Calculated properties

## VGe2/Ge (111) stack
r²SCAN results
interfacial energy per unit area (γ_int): 1.34 J/m²

## LaZn5/ZnO (000-1) stack
r²SCAN results
interfacial energy per unit area (γ_int): -0.97 J/m²

## NbIr/β-Ga2O3 (100) stack
r²SCAN results
interfacial energy per unit area (γ_int): -0.39 J/m²

## ScNiGa2/4H-SiC (0001) stack
r²SCAN results
interfacial energy per unit area (γ_int): 1.71 J/m²

## YAs/3C-SiC (110) stack
r²SCAN results
interfacial energy per unit area (γ_int): 2.83 J/m²

## Gd5Si3/Si (001) stack, with segregated Sc
r²SCAN results
interfacial energy per unit area (γ_int): 0.04 J/m²

## TaNi2/InGaP2 (110) stack
r²SCAN results
interfacial energy per unit area (γ_int): 0.77 J/m²

## Pt2Ge/GaN (000-1) stack
r²SCAN results
interfacial energy per unit area (γ_int): 1.28 J/m²

## La/GaSb (110) stack
r²SCAN results
interfacial energy per unit area (γ_int): -3.61 J/m²

## YSb on 6H-SiC(000-1)
r²SCAN results
interfacial energy per unit area (γ_int): 1.72 J/m²

## WSi2 on Si(111), with segregated Zn
r²SCAN results
interfacial energy per unit area (γ_int): 1.65 J/m²

## CuAl2/ZnO (0001) stack
r²SCAN results
interfacial energy per unit area (γ_int): -3.52 J/m²

## Nb3Ga2/c-BN (001) stack
r²SCAN results
interfacial energy per unit area (γ_int): 4.14 J/m²

## Y3Ge5 on c-BN(110)
r²SCAN results
interfacial energy per unit area (γ_int): 2.30 J/m²

## NbAl3 on Ge(111)
r²SCAN results
interfacial energy per unit area (γ_int): 1.25 J/m²

## BaGe6/InAs (001) stack
r²SCAN results
interfacial energy per unit area (γ_int): -0.63 J/m²